Computed values

compound, space group, system, functional, remark, result
(010)-oriented HfTiNi₂ surface, P2₁/m, 9.9 Å thick film, DFT-PBEsol, -, work function 4.20 eV
(101)-oriented WNi₄ surface, I4/m, 9.0 Å thick film, SevenNet-l3i5 (machine-learned potential), -, surface energy 2.75 J/m2
CsGaH₄, Pnma, "neutral Ga vacancy defect, 48-site supercell", DFT (LDA), -, calculated widest gap near the Fermi level 4.162 eV; calculated gap between filled and empty levels 0.000 eV
Rh5AgIn4, P4/mmm, -, optB88-vdW, doubtful: it includes the strain energy of another functional's geometry, formation energy -0.17 eV/atom
LaYSbO₂, I4mm, "N-for-O substitution, 1/10 substitution", BEEF-vdW, doubtful: it includes the strain energy of another functional's geometry, substitution energy 4.41 eV
Ba₂SrTaO₆, C2/m, -, DFT (r2SCAN), -, formation energy -2.98 eV/atom
(110)-oriented Co₂Pt₃ surface, I4/mmm, 5.7 Å thick film, HSE12s, doubtful: it includes the strain energy of another functional's geometry, surface energy 1.91 J/m2
SiC₃O₈, C2, -, SevenNet-0 (machine-learned potential), -, shear modulus (Hill average) 49.62 GPa; Young's modulus (Hill average) 123.7 GPa; highest zone-centre vibration of the computed cell 1227 cm⁻¹; Poisson's ratio (Hill average) 0.246; longitudinal speed of sound in a polycrystal 7.604 km/s; transverse speed of sound in a polycrystal 4.411 km/s
CoCu2Al4, R-3m, "(11-20) surface, 4.1 Å film", DFT-PBEsol, -, surface energy 1.58 J/m2
Sc₃Hf₅N₈, R3̄m, -, hybrid DFT (HSE06), -, density of states within about 0.4 eV of the Fermi level 0.215 states/eV per atom
FeAs4, C2/m, "(110) surface, 10.5 Å film", hybrid DFT (HSE06), -, ionization potential 5.09 eV
(100)-oriented K₂S₃ surface, Cmc2₁, 14.3 Å thick film, hybrid DFT (HSE06), -, calculated band gap 2.51 eV
orthorhombic perovskite BaTiO₃, -, "Se-for-Ti substitution, 1/6 substitution", MACE-MPA-0+D3(BJ) (machine-learned potential), -, substitution energy 7.37 eV
majindeite (Mg₂Mo₃O₈), -, "Bi-for-Mo substitution, 1/6 substitution", r2SCAN+D3(BJ), -, calculated widest gap near the Fermi level 0.507 eV; calculated gap between filled and empty levels 0.000 eV
(101)-oriented YTi₂Rh₃ surface, P4/mmm, 8.8 Å thick film, DFT (r2SCAN), -, surface energy 2.07 J/m2
Pd₈As₂P, P1̄, "neutral As vacancy defect, 33 atoms per supercell, pure elements as reference", DFT (r2SCAN), -, formation energy 1.84 eV
CsK₃Ag₄F₁₂, P422, -, LAK, -, density of states within about 0.4 eV of the Fermi level 0.278 states/eV per atom
LiCuIn₂Se₄, I4̄2m, "Ge-for-In substitution, 1/8 substitution", rev-vdW-DF2, doubtful: it includes the strain energy of another functional's geometry, substitution energy 1.11 eV
(112̄0)-oriented Cd₂Hg₃S₂Te₃ surface, R3m, 6.6 Å thick film, DFT (r2SCAN), -, surface energy 0.21 J/m2
(100)-oriented NbIr surface, Pmma, 6.8 Å thick film, rev-vdW-DF2, doubtful: it includes the strain energy of another functional's geometry, surface energy 2.67 J/m2
Ta3WC3, R3m, "(11-20) surface, 7.7 Å film", r2SCAN+SOC, -, density of states within about 0.2 eV of the Fermi level 0.497 states/eV per atom
CoPtNiSi3, R3m, "(11-20) surface, 5.6 Å film", DFT (r2SCAN), "doubtful: the cells may differ in a second way, such as a distortion that only some of them made, so their differences needn't come from the stated change", work function 4.97 eV
BaZn₂Al₂Ga₃, Cm, -, hybrid DFT (HSE06), -, calculated band gap 0.00 eV
VNiP, P6̄2m, "neutral Ni vacancy defect, 27-site supercell", SCAN+rVV10, -, density of states within about 0.4 eV of the Fermi level 0.853 states/eV per atom
(112̄0)-oriented CsLuTe₂ surface, P6₃/mmc, 6.6 Å thick film, hybrid DFT (HSE06), -, calculated smallest direct gap 1.952 eV
InGaAl₂O₆, R3̄, "neutral In vacancy defect, 40-site supercell", PBEsol+SOC, -, "net spin moment of the cell 2.999 μB; largest spin moment on one atom 0.266 μB; largest orbital moment on one atom, in size 0.002 μB"
(100)-oriented Na₂CrO₄ surface, I4̄2m, 11.0 Å thick film, HSE12s, -, ionization potential 8.01 eV
CaMgAl4, F-43m, "neutral Al-on-Mg antisite, 48-atom cell, from the pure elements", DFT (r2SCAN), doubtful, formation energy 0.80 eV
gray tin (Sn), -, "substitutional Pb, 1/32 substitution", vdW-DF3-opt1, doubtful: it includes the strain energy of another functional's geometry, substitution energy 0.40 eV
Ir₂Sn₃, C2/c, -, DFT-PBEsol, -, formation energy -0.22 eV/atom
Sr2NiGe2, C2/m, "(010) surface, 8.6 Å film", DFT (r2SCAN), -, mean distance to the nearest neighbour 2.650 Å; distance between the film's outermost nuclei 6.764 Å; shortest distance between two atoms 2.267 Å
(101̄1)-oriented AgCu₈ surface, R3̄, 3.8 Å thick film, hybrid DFT (HSE06), doubtful, work function 4.31 eV